Computed values

Task: estimate the r²SCAN result for Cr at a Σ = 13 (31-40)[0001] symmetric tilt GB in hexagonal close-packed Ru (one solute atom per 0.83 nm²) (remark: not checked against measurements; the host has moments that may be an artifact).
Answer: surface segregation energy from a substitutional site in bulk Ru, solute at its most stable site on either fracture surface (negative if bound) -0.65 eV